Relaxed structures from a DFT study of interstitial O near the interface of SiO2 on Si3N4

They can include metastable forms and reference structures, such as a clean host or a free molecule. Learned potentials proposed many of the starting structures, and made any amorphous part.

A periodic cell (H11N81O76Si97, charge +2), relaxed in r2SCAN:
265
Lattice="11.3 0 0 0 11.3 0 0.0291 0.0511 25.4063" pbc="T T T"
O 6.391 10.103 0.095
Si 6.883 8.557 0.194
Si 9.645 3.866 0.282
Si 3.24 9.741 0.251
N 1.816 6.466 0.356
O 10.266 10.614 0.374
O 11.151 3.324 0.491
N 10.723 7.841 0.464
O 9.375 5.451 0.561
O 4.985 5.94 0.797
N 4.213 8.382 0.796
N 1.686 9.289 0.82
Si 0.967 2.154 0.984
N 3.84 11.16 1.012
Si 6.047 4.789 1.134
Si 5.59 10.946 1.187
N 8.572 3 1.252
Si 3.429 3.782 1.339
N 6.325 1.108 1.452
Si 10.127 6.582 1.495
O 2.394 2.576 1.681
N 5.046 3.501 1.744
N 6.657 7.942 1.817
Si 10.43 11.14 1.938
Si 7.911 1.511 1.974
Si 1.653 6.179 2.003
N 0.055 5.577 2.142
N 0.334 1.133 2.166
Si 5.081 8.458 2.348
N 8.922 0.322 2.44
N 2.799 4.979 2.361
N 7.15 5.242 2.389
Si 1.354 9.243 2.527
Si 5.602 2.148 2.651
Si 8.107 3.849 2.723
N 5.273 10.109 2.724
N 11.072 9.817 2.836
Si 3.821 11.074 2.814
Si 7.421 6.886 2.918
N 9.17 7.059 2.939
N 1.584 7.607 3.094
H 10.36 9.149 3.105
N 7.16 2.538 3.29
N 2.424 10.275 3.43
H 3.507 7.242 3.519
N 4.359 1.3 3.587
Si 11.034 4.708 3.556
N 9.511 3.963 3.715
N 4.45 7.557 3.688
H 9.663 1.29 3.813
Si 0.627 1.795 3.824
N 0.895 3.506 3.818
Si 2.42 4.288 3.864
N 10.402 1.428 4.526
Si 9.678 6.768 4.597
N 6.849 7.24 4.588
N 2.44 5.718 4.748
N 11.19 6.086 4.737
Si 1.38 6.984 4.741
N 1.946 1.196 4.83
N 3.457 3.557 5.007
Si 1.9 10.771 5.028
Si 3.537 1.889 5.056
H 7.4 2.405 5.172
Si 5.238 7.188 5.157
N 8.548 5.549 5.31
Si 9.047 3.923 5.403
N 0.344 10.429 5.642
Si 10.282 0.333 5.768
N 8.014 2.699 5.941
N 9.224 7.84 5.864
Si 3.306 5.007 5.978
Si 7.793 6.855 5.994
N 4.862 5.691 6.057
N 1.868 7.752 6.228
N 3.081 10.183 6.187
H 10.921 4.909 6.305
N 8.921 10.72 6.296
H 5.558 10.676 6.419
N 10.237 4.21 6.594
N 5.074 8.276 6.558
N 4.172 1.554 6.656
Si 3.353 8.577 6.792
Si 9.288 9.131 6.928
Si 4.283 11.159 6.949
N 10.763 0.879 7.284
Si 0.39 10.655 7.345
N 2.262 5.202 7.378
Si 7.434 2.504 7.542
Si 5.782 5.288 7.475
N 6.994 6.579 7.453
N 6.04 3.563 7.658
Si 1.826 6.835 7.747
N 7.691 9.197 7.772
Si 7.972 10.934 7.765
N 6.781 0.89 7.924
Si 6.334 8.164 7.905
N 10.766 9.329 7.948
N 1.635 0.227 8.15
Si 4.644 2.563 8.079
Si 10.215 3.822 8.248
N 0.548 3.189 8.275
N 3.178 7.731 8.329
Si 0.524 1.503 8.416
N 8.901 2.743 8.493
Si 1.945 4.102 8.639
N 4.208 10.855 8.679
N 3.23 3.098 8.873
N 4.879 5.562 8.878
N 0.58 6.989 8.938
Si 5.643 0.388 9.245
N 8.869 11.214 9.205
Si 0.229 8.642 9.308
Si 2.597 10.987 9.443
N 10.183 4.924 9.545
Si 4.289 7.041 9.476
N 5.609 8.171 9.495
Si 9.377 1.516 9.616
H 5.22 4.986 9.641
N 5.068 1.878 9.701
N 1.692 9.563 9.871
N 11.075 1.315 9.969
H 9.316 4.948 10.066
N 1.672 4.847 10.167
Si 0.222 5.781 10.2
N 6.454 10.674 10.306
Si 3.546 2.318 10.427
N 2.396 1.012 10.671
Si 8.032 11.214 10.703
N 10.884 8.72 10.89
Si 5.851 9.17 10.88
N 8.413 1.623 11.002
H 8.768 7.095 11.023
N 3.825 6.517 11.051
Si 0.63 0.888 11.395
Si 2.893 5.038 11.37
Si 1.158 9.233 11.48
N 3.637 3.494 11.719
N 11.131 6.285 11.825
Si 9.937 7.58 11.77
O 7.034 8.774 11.947
N 4.443 9.2 11.929
Si 3.738 7.662 12.343
N 0.933 10.702 12.28
N 8.687 10.794 12.251
N 2.005 8.027 12.405
Si 9.055 1.21 12.521
N 10.766 1.631 12.601
O 2.181 5.422 12.787
O 5.562 4.761 12.94
Si 1.111 6.63 12.943
Si 7.424 9.967 13.033
N 6.068 11.086 13.052
Si 4.492 3.556 13.282
N 9.584 8.186 13.327
Si 4.591 10.268 13.345
O 3.24 11.15 13.538
O 5.371 2.26 13.615
H 10.176 8.98 13.555
O 8.007 1.671 13.694
N 4.619 7.073 13.772
Si 1.679 10.767 13.817
Si 5.976 5.98 13.926
O 7.423 6.773 13.898
Si 6.477 1.169 13.987
Si 0.084 1.909 14.155
O 1.148 3.111 14.232
O 0.792 6.893 14.518
Si 8.388 7.952 14.535
O 0.884 0.582 14.631
O 3.559 3.762 14.637
O 1.486 9.435 14.677
N 7.554 9.461 14.674
N 4.827 9.562 14.923
O 10.201 2.16 15.204
O 6.161 5.171 15.331
Si 4.481 7.934 15.273
O 6.365 0.545 15.498
Si 2.216 3.293 15.457
Si 1.487 8.031 15.466
Si 6.268 10.203 15.662
O 3.006 7.644 15.85
O 9.104 7.755 15.966
O 2.41 1.857 16.245
O 5.594 7.402 16.356
O 1.495 4.332 16.53
Si 6.304 5.972 16.726
Si 10.189 1.961 16.803
O 10.486 5.773 16.836
O 0.749 8.247 16.876
O 8.706 1.487 17.172
Si 9.284 6.773 17.236
O 0.057 0.956 17.263
O 7.801 6.096 17.339
O 6.149 9.954 17.269
Si 1.663 0.885 17.37
Si 0.15 4.627 17.441
O 1.935 10.561 17.485
O 10.496 3.34 17.55
O 5.46 5.117 17.769
Si 1.16 9.252 18.095
O 4.674 2.762 18.364
Si 7.947 1.744 18.564
O 7.269 3.221 18.627
O 2.236 1.563 18.731
Si 5.788 3.877 18.731
O 9.659 7.475 18.663
O 11.047 9.709 18.75
Si 5.805 10.738 18.652
O 4.346 0.127 18.778
O 6.798 0.677 18.777
O 0.464 5.029 18.969
Si 3.804 1.618 19.122
O 2.005 8.367 19.191
Si 9.958 8.81 19.546
O 9.036 1.454 19.72
O 8.536 9.538 19.763
O 6.002 9.786 19.961
O 3.735 6.488 20.081
O 5.718 4.586 20.199
Si 2.435 7.415 20.441
Si 0.668 4.92 20.559
O 3.897 2.106 20.66
O 1.724 3.718 20.789
Si 7.355 9.772 20.856
Si 4.732 5.605 21.011
O 1.261 6.385 20.96
O 10.577 8.673 21.059
Si 8.97 0.878 21.226
O 10.59 4.502 21.435
Si 3.086 3.206 21.507
O 7.665 11.241 21.52
O 10.258 11.283 21.582
H 6.739 3.942 21.74
O 2.886 8.358 21.693
O 3.892 4.554 21.916
O 5.628 6.595 21.899
O 7.308 8.615 22.002
O 8.999 2.275 22.068
Si 10.857 9.886 22.129
O 1.141 10.191 22.32
Si 10.083 3.369 22.491
O 6.83 3.762 22.686
O 2.703 2.417 22.844
Si 6.734 7.33 22.81
Si 2.204 9.135 22.925
O 11.312 2.567 23.07
O 7.893 6.186 23.113
O 10.193 9.439 23.532
Si 1.454 2.877 23.717
O 1.445 4.57 23.745
Si 7.602 4.711 23.703
O 1.284 8.09 23.775
O 9.228 4.008 23.941
O 3.667 6.507 23.996
O 3.249 9.772 24.008
N 6.101 7.716 24.358
Si 2.527 5.475 24.578
O 1.5 1.794 24.926
O 6.869 4.599 25.119
Si 4.68 7.158 25.117
Si 9.927 9.236 25.106
O 3.339 4.208 25.197
O 8.449 8.653 25.242
Si 1.078 7.977 25.369

A periodic cell (H11N81O76Si97, charge +2), relaxed in r2SCAN:
265
Lattice="11.3 0 0 0 11.3 0 0.0291 0.0511 25.4063" pbc="T T T"
O 1.667 6.346 0.106
Si 1.071 7.913 0.124
O 6.285 10.103 0.113
Si 6.856 8.584 0.218
O 8.934 5.945 0.314
Si 3.211 9.753 0.313
O 10.458 10.564 0.261
N 10.713 7.861 0.449
Si 9.639 2.311 0.604
O 11.168 2.876 0.796
O 4.966 5.874 0.814
N 4.102 8.306 0.8
Si 1.173 1.852 0.926
N 1.667 9.346 0.941
Si 3.608 3.616 1.094
Si 6.142 4.784 1.088
N 3.817 11.144 1.096
N 8.344 3.171 1.272
Si 5.547 10.898 1.274
O 2.63 2.362 1.375
Si 9.947 6.624 1.364
Si 1.459 5.691 1.545
N 6.309 1.02 1.624
N 9.265 0.939 1.728
N 5.151 3.467 1.729
N 6.592 7.935 1.801
Si 10.534 11.159 1.793
N 11.115 5.405 1.886
Si 7.798 1.651 2.027
N 2.726 4.737 2.05
N 0.68 0.811 2.169
N 7.111 5.289 2.434
N 1.446 7.182 2.371
Si 5.001 8.398 2.355
Si 1.224 9.593 2.589
Si 5.573 2.141 2.749
Si 8.066 3.922 2.809
N 5.229 10.031 2.789
Si 7.378 6.932 2.947
N 9.148 7.108 2.873
N 10.858 9.891 2.859
Si 3.823 11.046 2.896
H 10.229 9.101 2.965
N 7.131 2.554 3.396
Si 10.992 4.603 3.435
N 1.349 7.925 3.351
H 3.684 6.794 3.484
N 4.344 1.278 3.635
N 0.917 3.425 3.632
N 2.429 10.291 3.553
N 9.517 3.854 3.747
Si 2.436 4.238 3.697
N 4.362 7.515 3.691
Si 0.715 1.694 3.801
H 9.734 1.893 4.098
N 10.478 1.3 4.43
Si 9.65 6.729 4.514
N 2.457 5.705 4.553
N 11.184 6.027 4.552
N 6.824 7.397 4.568
N 1.965 1.189 4.9
N 3.457 3.556 4.888
Si 1.347 6.893 4.879
Si 3.541 1.894 5.096
N 8.443 5.562 5.084
H 7.458 2.445 5.206
Si 5.242 7.245 5.163
Si 1.922 10.767 5.162
Si 9.042 4.036 5.473
N 0.347 10.418 5.66
Si 10.291 0.319 5.771
N 9.284 7.777 5.829
Si 3.308 5.008 5.872
Si 7.789 6.852 5.912
N 8.099 2.708 5.962
N 4.858 5.689 5.993
N 1.876 7.669 6.291
N 3.087 10.136 6.259
N 8.933 10.679 6.258
H 10.807 5.101 6.449
H 5.564 10.701 6.367
N 5.078 8.292 6.567
N 4.179 1.555 6.663
N 10.159 4.361 6.681
Si 3.381 8.526 6.861
Si 9.307 9.083 6.889
Si 4.309 11.145 6.961
N 10.746 0.858 7.3
N 2.28 5.148 7.298
Si 5.788 5.269 7.417
N 7.007 6.548 7.38
Si 0.355 10.64 7.383
Si 7.482 2.486 7.552
N 6.071 3.543 7.617
N 7.715 9.156 7.733
Si 7.999 10.898 7.747
Si 1.87 6.761 7.806
N 6.808 0.867 7.906
Si 6.353 8.131 7.872
N 10.77 9.275 7.939
N 1.639 0.206 8.139
Si 4.688 2.555 8.086
N 0.592 3.16 8.25
Si 10.258 3.8 8.264
Si 0.539 1.496 8.411
N 3.206 7.664 8.369
N 8.939 2.712 8.505
Si 1.973 4.054 8.601
N 4.234 10.845 8.682
N 4.917 5.526 8.848
N 3.275 3.079 8.872
N 0.59 6.938 8.948
Si 5.681 0.369 9.241
N 8.894 11.166 9.185
Si 0.241 8.598 9.306
Si 2.603 10.964 9.434
Si 4.344 6.995 9.483
N 5.654 8.131 9.479
Si 9.412 1.466 9.602
N 10.234 4.846 9.614
H 5.295 4.945 9.59
N 5.115 1.863 9.7
N 1.698 9.542 9.863
N 11.099 1.276 9.972
N 1.744 4.845 10.132
H 9.394 4.81 10.174
Si 0.262 5.729 10.221
N 6.483 10.639 10.295
Si 3.58 2.291 10.418
N 2.427 0.986 10.663
Si 8.069 11.169 10.682
N 10.906 8.675 10.895
Si 5.884 9.134 10.862
N 8.439 1.575 10.987
H 8.803 7.028 11.043
N 3.899 6.48 11.064
Si 0.654 0.86 11.384
Si 2.946 5.014 11.354
Si 1.181 9.206 11.471
N 3.683 3.468 11.711
N 11.178 6.241 11.848
Si 9.975 7.525 11.777
O 7.061 8.732 11.938
N 4.479 9.172 11.921
N 8.72 10.75 12.236
Si 3.776 7.636 12.342
N 0.954 10.673 12.279
N 2.044 8.003 12.403
Si 9.085 1.168 12.501
N 10.786 1.596 12.603
O 2.234 5.396 12.776
Si 1.162 6.602 12.945
O 5.607 4.733 12.98
Si 7.452 9.933 13.01
N 6.099 11.059 13.039
Si 4.529 3.524 13.268
N 9.613 8.135 13.335
Si 4.615 10.251 13.325
H 10.192 8.943 13.547
O 3.26 11.127 13.533
O 5.408 2.228 13.598
O 8.051 1.636 13.685
N 4.646 7.056 13.791
Si 1.697 10.746 13.812
Si 6.518 1.143 13.965
Si 5.986 5.95 13.975
O 7.444 6.724 13.971
Si 0.104 1.889 14.148
O 1.18 3.086 14.199
O 0.853 6.865 14.527
Si 8.414 7.931 14.542
O 0.902 0.561 14.639
O 3.598 3.72 14.627
O 1.508 9.42 14.691
N 7.581 9.438 14.655
N 4.852 9.559 14.914
O 10.247 2.195 15.217
Si 4.513 7.936 15.276
Si 2.238 3.288 15.422
O 6.11 5.158 15.407
O 6.407 0.532 15.482
Si 1.527 8.015 15.472
Si 6.303 10.191 15.629
O 3.047 7.648 15.876
O 9.127 7.788 15.986
O 2.381 1.869 16.261
O 5.627 7.429 16.376
O 1.55 4.381 16.462
Si 10.212 2.023 16.815
O 10.503 5.785 16.811
Si 6.316 6 16.769
O 0.794 8.216 16.895
O 8.692 1.678 17.182
Si 9.307 6.785 17.232
O 6.203 9.953 17.242
O 11.318 0.945 17.282
O 7.834 6.09 17.33
Si 1.626 0.884 17.364
Si 0.227 4.681 17.388
O 1.922 10.566 17.495
O 10.628 3.367 17.581
O 5.5 5.239 17.917
Si 1.156 9.25 18.099
O 4.635 2.809 18.257
Si 7.93 1.828 18.585
Si 5.827 10.773 18.584
O 4.358 0.159 18.661
O 6.8 0.726 18.721
O 2.221 1.562 18.732
O 9.665 7.477 18.673
O 11.024 9.717 18.704
O 7.204 3.279 18.751
Si 5.712 3.906 18.776
O 0.601 5.15 18.89
Si 3.809 1.635 19.012
O 1.993 8.398 19.249
Si 9.944 8.835 19.529
O 9.023 1.482 19.721
O 8.514 9.538 19.786
O 5.977 9.848 19.916
O 5.397 4.439 20.293
O 3.666 6.499 20.323
Si 0.665 4.981 20.481
Si 2.361 7.487 20.545
O 3.958 2.124 20.571
O 1.825 3.842 20.705
Si 7.308 9.82 20.84
O 1.195 6.431 21.014
O 10.611 8.749 21.023
Si 4.705 5.596 21.14
Si 8.905 0.965 21.247
O 10.604 4.487 21.259
Si 3.017 3.075 21.423
O 7.612 11.291 21.502
O 10.188 0.061 21.632
O 2.795 8.438 21.791
O 8.855 2.392 22.038
O 5.716 6.444 22.013
O 7.163 8.668 21.982
Si 10.802 9.949 22.12
O 3.801 4.487 22.223
Si 9.963 3.513 22.428
O 1.069 10.28 22.407
O 2.542 2.156 22.631
O 11.193 2.604 22.946
Si 6.752 7.373 22.865
Si 2.143 9.245 23.03
O 8.037 6.449 23.22
O 10.078 9.389 23.451
Si 1.336 2.632 23.586
O 9.321 4.322 23.685
O 1.667 4.271 23.776
Si 3.18 4.872 23.811
O 1.293 8.227 23.946
O 3.719 6.385 23.982
O 3.224 9.888 24.073
Si 8.29 5.352 24.397
N 6.064 7.737 24.392
H 9.466 1.882 24.65
O 1.409 1.538 24.774
O 3.845 3.912 24.91
O 6.884 4.753 24.994
Si 9.947 9.219 25.04
Si 4.668 7.1 25.149
O 8.43 8.824 25.334

A periodic cell (H11N81O76Si97, charge +1, net moment 1 μB), relaxed in r2SCAN:
265
Lattice="11.3 0 0 0 11.3 0 0.0291 0.0511 25.4063" pbc="T T T"
O 6.411 10.103 0.1
Si 6.877 8.547 0.197
Si 9.666 3.875 0.306
Si 3.247 9.747 0.258
N 1.797 6.459 0.363
O 10.153 10.623 0.449
O 11.171 3.314 0.475
O 9.386 5.461 0.545
N 10.723 7.851 0.473
O 4.986 5.928 0.79
N 4.21 8.383 0.797
N 1.685 9.296 0.819
Si 0.992 2.147 0.968
N 3.851 11.165 1.01
Si 6.061 4.795 1.153
Si 5.601 10.941 1.197
N 8.608 3.013 1.298
Si 3.437 3.783 1.347
N 6.354 1.104 1.454
Si 10.119 6.587 1.51
O 2.412 2.563 1.67
N 5.056 3.5 1.749
N 6.648 7.93 1.802
Si 7.907 1.558 2
Si 1.632 6.163 2.015
Si 10.473 11.141 1.995
N 0.365 1.118 2.142
N 0.035 5.553 2.154
N 2.788 4.969 2.361
N 7.158 5.253 2.402
Si 5.083 8.462 2.359
N 8.904 0.288 2.481
Si 1.372 9.23 2.537
Si 5.603 2.143 2.656
N 5.293 10.111 2.729
Si 8.12 3.879 2.784
Si 3.836 11.063 2.819
N 9.168 7.097 2.911
N 11.09 9.805 2.854
Si 7.41 6.91 2.951
N 1.564 7.593 3.093
H 10.376 9.133 3.109
N 7.167 2.54 3.304
N 2.436 10.265 3.432
H 3.479 7.252 3.51
N 4.37 1.296 3.584
Si 11.03 4.693 3.592
N 4.417 7.574 3.682
Si 0.668 1.773 3.809
N 0.896 3.483 3.81
N 9.528 3.907 3.778
Si 2.418 4.281 3.873
H 9.697 1.974 4.192
N 10.42 1.313 4.438
Si 9.649 6.768 4.578
N 6.809 7.386 4.558
N 2.416 5.707 4.748
N 11.165 6.085 4.732
N 1.967 1.181 4.812
Si 1.361 6.975 4.759
N 3.464 3.558 5.001
Si 1.907 10.758 5.042
Si 3.549 1.891 5.064
N 8.43 5.598 5.129
H 7.413 2.464 5.205
Si 5.228 7.25 5.158
Si 9.004 4.067 5.487
N 0.338 10.446 5.631
Si 10.263 0.318 5.775
Si 7.758 6.885 5.929
N 9.227 7.833 5.854
N 8.051 2.736 5.957
Si 3.312 5.02 5.979
N 4.864 5.707 6.03
N 1.863 7.746 6.234
N 3.075 10.175 6.196
N 8.905 10.706 6.284
H 10.783 5.095 6.434
H 5.559 10.708 6.389
N 5.067 8.314 6.563
N 4.169 1.556 6.656
N 10.142 4.349 6.685
Si 3.358 8.565 6.813
Si 9.28 9.117 6.92
Si 4.287 11.156 6.943
N 10.747 0.877 7.286
Si 0.377 10.662 7.347
N 2.276 5.198 7.382
Si 5.786 5.299 7.445
N 6.995 6.585 7.41
Si 7.455 2.508 7.557
N 6.052 3.567 7.646
Si 1.829 6.823 7.76
N 7.688 9.191 7.771
Si 7.972 10.926 7.763
N 6.785 0.892 7.918
Si 6.322 8.165 7.877
N 10.769 9.318 7.936
N 1.633 0.231 8.137
Si 4.66 2.57 8.079
N 0.574 3.179 8.271
Si 10.24 3.814 8.267
N 3.17 7.719 8.339
Si 0.524 1.512 8.409
N 8.919 2.726 8.507
Si 1.945 4.085 8.636
N 4.212 10.858 8.673
N 3.252 3.104 8.878
N 4.897 5.563 8.863
N 0.572 6.976 8.946
Si 5.651 0.387 9.237
N 8.87 11.193 9.201
Si 0.229 8.635 9.303
Si 2.592 10.984 9.431
Si 4.293 7.035 9.463
N 5.611 8.167 9.485
Si 9.392 1.49 9.61
N 10.209 4.873 9.609
H 5.26 4.993 9.62
N 5.085 1.878 9.703
N 1.685 9.569 9.871
N 11.08 1.289 9.971
H 9.352 4.877 10.143
N 1.696 4.851 10.17
Si 0.235 5.762 10.214
N 6.453 10.672 10.309
Si 3.557 2.313 10.42
N 2.408 1.006 10.668
Si 8.039 11.202 10.692
N 10.886 8.713 10.891
Si 5.855 9.162 10.864
N 8.421 1.607 10.999
H 8.778 7.075 11.044
N 3.851 6.512 11.052
Si 0.639 0.881 11.379
Si 2.911 5.037 11.363
Si 1.16 9.233 11.471
N 3.65 3.488 11.722
N 11.149 6.277 11.844
Si 9.955 7.567 11.772
O 7.033 8.765 11.946
N 4.454 9.196 11.93
N 8.691 10.78 12.248
Si 3.746 7.66 12.334
N 0.936 10.698 12.284
N 2.016 8.031 12.411
Si 9.062 1.196 12.511
N 10.769 1.619 12.603
O 2.21 5.426 12.79
Si 1.131 6.628 12.944
O 5.577 4.756 12.951
Si 7.427 9.96 13.022
N 6.074 11.083 13.057
Si 4.5 3.551 13.275
N 9.6 8.18 13.333
Si 4.596 10.264 13.337
H 10.172 8.995 13.539
O 3.247 11.146 13.546
O 5.382 2.259 13.628
O 8.02 1.66 13.694
N 4.629 7.071 13.778
Si 1.683 10.763 13.811
Si 5.985 5.98 13.929
O 7.435 6.768 13.912
Si 6.488 1.165 13.984
Si 0.089 1.9 14.147
O 1.148 3.11 14.236
O 0.814 6.886 14.526
Si 8.401 7.955 14.534
O 0.899 0.583 14.637
O 3.567 3.758 14.639
O 1.489 9.44 14.691
N 7.563 9.459 14.671
N 4.834 9.563 14.925
O 10.212 2.154 15.207
O 6.17 5.174 15.34
Si 4.491 7.936 15.271
O 6.378 0.545 15.501
Si 2.221 3.293 15.45
Si 1.499 8.032 15.466
Si 6.278 10.203 15.652
O 3.019 7.652 15.862
O 9.107 7.763 15.977
O 2.418 1.861 16.251
O 5.599 7.407 16.366
O 1.5 4.329 16.533
Si 6.311 5.98 16.729
Si 10.2 1.958 16.801
O 10.489 5.775 16.844
O 0.759 8.244 16.882
O 8.718 1.48 17.177
Si 9.289 6.78 17.242
O 0.065 0.956 17.276
O 6.167 9.957 17.266
Si 1.672 0.884 17.367
Si 0.154 4.626 17.438
O 7.806 6.101 17.353
O 10.498 3.34 17.55
O 1.942 10.56 17.493
O 5.47 5.122 17.776
Si 1.171 9.247 18.098
O 4.687 2.761 18.36
Si 7.958 1.743 18.566
O 7.281 3.221 18.626
Si 5.819 10.736 18.646
O 2.248 1.559 18.732
Si 5.801 3.878 18.729
O 9.669 7.474 18.676
O 4.36 0.126 18.774
O 6.809 0.679 18.786
O 11.064 9.7 18.771
O 0.465 5.025 18.97
Si 3.816 1.617 19.116
O 2.02 8.365 19.195
Si 9.968 8.807 19.563
O 9.045 1.457 19.727
O 8.546 9.54 19.767
O 6.013 9.787 19.959
O 3.742 6.483 20.083
O 5.729 4.58 20.201
Si 2.444 7.412 20.445
Si 0.672 4.918 20.558
O 3.909 2.107 20.654
O 1.733 3.719 20.784
Si 7.363 9.77 20.858
Si 4.744 5.601 21.011
O 1.265 6.384 20.958
O 10.567 8.677 21.087
Si 8.978 0.88 21.231
O 10.595 4.501 21.439
Si 3.095 3.206 21.501
O 7.674 11.239 21.525
O 10.268 11.289 21.589
O 2.894 8.351 21.7
H 6.753 3.944 21.758
O 3.901 4.551 21.913
O 5.638 6.593 21.895
O 7.314 8.612 22.002
O 9.003 2.276 22.074
Si 10.866 9.896 22.148
O 1.154 10.188 22.315
Si 10.088 3.371 22.501
O 6.836 3.765 22.704
O 2.711 2.416 22.835
Si 6.736 7.329 22.817
Si 2.212 9.131 22.932
O 11.323 2.563 23.06
O 7.896 6.185 23.123
O 10.224 9.493 23.574
Si 1.464 2.878 23.71
O 1.452 4.569 23.737
Si 7.614 4.711 23.723
O 1.285 8.09 23.78
O 9.239 4.002 23.949
O 3.659 6.506 24.005
O 3.252 9.774 24.01
N 6.089 7.718 24.352
Si 2.521 5.474 24.59
O 1.513 1.784 24.908
O 6.887 4.59 25.138
Si 4.675 7.158 25.126
Si 9.909 9.237 25.136
O 3.333 4.204 25.201
O 8.439 8.626 25.203
Si 1.077 7.98 25.376
